DFT results

Q: What does r2SCAN meta-GGA give for a neutral Al vacancy (site 3 of 5) in ordered Ga0.125Al0.875N in Amm2, no. 38 (simulation box of 48 atoms)?
A: The highest spin magnetic moment among all atomic sites is 0.419 μ_B.

Q: What does TM give for a 2D slab of Hf3Zr2S9Te in Cm, no. 8 (1 ML) (remark: doubtful)?
A: The valence band maximum below the vacuum level is 5.31 eV.

Q: What does rMS-RPBEl give for a (0001)-oriented surface of Mg2RuIn in P63/mmc, no. 194 (film 12.5 angstroms in thickness)?
A: The surface energy γ is 0.97 J/m2.

Task: estimate the TPSS result for Al3PAs2 in Imm2.
Answer: harmonic average of the effective mass of holes over crystal directions 0.330 m_0

Q: What does r2SCAN meta-GGA give for Zr6FeGa2 in P-62m, no. 189?
A: The volume per atom is 19.8 A^3/atom.

Q: What does HSE06 hybrid DFT give for a neutral Au antisite on the Zr site (14-fold site) in Zr4PdAu in P4/mmm, no. 123 (24-atom simulation cell, with respect to the elemental phases) (remark: doubtful: it includes the strain energy of another functional's geometry)?
A: The defect formation enthalpy ΔHf is 0.74 eV.

Task: estimate the r2SCAN meta-GGA result for C15 ZrMo2 in Fd-3m, no. 227.
Answer: reflectivity at 589 nm 64.46 %, n at 589 nm 4.282, extinction coefficient κ (λ = 589 nm) 4.505, n at 193 nm 1.068 and extinction coefficient κ (λ = 193 nm) 2.909

Q: What does r2SCAN meta-GGA give for an Al-on-Pt substitution (5-fold site) in LaPt2Ga in Pnma, no. 62 (1 out of 16)?
A: The near-Fermi-level density of states (DOS, window half-width ≈ 0.4 eV) is 0.518 states/eV per atom.

Q: What does HSE06 hybrid DFT give for a (10-10)-oriented surface of Zr2Ni4GaSb in P-3m1, no. 164 (film 7.1 angstroms in thickness) (remark: doubtful: it includes the strain energy of another functional's geometry)?
A: The surface energy γ is 2.23 J/m2.

Q: What does HSE06 hybrid DFT give for the (100) surface of WSi2C3 in I-4m2 (4.7 Å film) (remark: doubtful: it includes the strain energy of another functional's geometry)?
A: The surface energy γ is 1.83 J/m2.

Q: What does r2SCAN+D3(BJ) give for a (010)-oriented surface of Rb4Au2O in C2/m, no. 12 (film 10.8 angstroms in thickness)?
A: The valence band maximum below the vacuum level is 2.68 eV.

Task: estimate the r2SCAN-L result for a Pb-on-Al substitution (site 2 of 3) in Ti4TaAl5 in P4/mmm, no. 123 (1 out of 20) (remark: doubtful: it includes the strain energy of another functional's geometry).
Answer: ΔE_sub 1.96 eV

Task: estimate the GGA-PBEsol result for Zr substituting for Nb (site 2 of 2) in Ta2Nb3CN4 in P-6m2 (1 in 12).
Answer: ΔE_sub -0.22 eV

Task: estimate the HSE06 hybrid DFT result for a (010)-oriented surface of SrYAuSe3 in P21/m, no. 11 (film 8.2 angstroms in thickness).
Answer: conduction band minimum below the vacuum level 3.37 eV

Q: What does GGA-PBEsol give for a (11-20)-oriented surface of KBr3 in R-3m, no. 166 (film 10.6 angstroms in thickness)?
A: The valence band maximum below the vacuum level is 6.21 eV.

Task: estimate the HSEsol result for a neutral W vacancy in TiNbWRu in Pmmm, no. 47 (simulation box of 32 atoms).
Answer: near-Fermi-level density of states (DOS, window half-width ≈ 0.4 eV) 0.535 states/eV per atom

Task: estimate the HSE12 result for a (10-11) film of Rb2HfCl6 (about 12 Å thick ({111} on the underlying cubic axes)).
Answer: theoretical minimum vertical band gap 6.005 eV

Q: What does GGA-PBEsol give for a (101)-oriented surface of MgSc5Ir4 in P4/mmm, no. 123 (film 12.3 angstroms in thickness)?
A: The near-Fermi-level density of states (DOS, window half-width ≈ 0.2 eV) is 0.582 states/eV per atom.

Q: What does GGA-PBEsol give for the (110) surface of VRuCoGa in P4mm (6.3 Å film)?
A: The net magnetization is 0.00 Bohr magnetons per atom.

Task: estimate the r2SCAN+SOC result for HfNb5C4 in C2/m, no. 12.
Answer: E_f -0.70 eV/atom

Q: What does HSE06 hybrid DFT give for a (010)-oriented surface of Cs2LiSb in Cmcm, no. 63 (film 8.7 angstroms in thickness)?
A: The valence band maximum below the vacuum level is 1.64 eV.

Q: What does r2SCAN meta-GGA give for a (110)-oriented surface of CrRuIrGa in F-43m, no. 216 (film 6.3 angstroms in thickness) (remark: not the ground state; doubtful)?
A: The E_vac − EF is 4.64 eV.

Q: What does HISS give for LuPd3Au in Cm, no. 8 (remark: doubtful: it includes the strain energy of another functional's geometry)?
A: The E_mix (ref. LuPd4 and LuAu4, both I4/m) is -18.39 meV/atom.

Q: What does BEEF-vdW give for C substituting for N (next to 2 Ga and 2 In) in In3Ga2AlN6 in P2 (1 in 12) (remark: doubtful: the moment doesn't fit the electron count, so bands are partly filled on this k-mesh)?
A: The total spin magnetic moment of the cell is 0.540 μ_B and the highest spin magnetic moment among all atomic sites is 0.153 μ_B.